Computed values

We ran PET-OMat-S+D3(BJ) (machine-learned potential) on In8HgZnSb8Se2 (Cm) (remark: doubtful) and found that its energy of mixing from HgIn4Sb4Se and ZnIn4Sb4Se in the R3m structure is -4.162 meV/atom.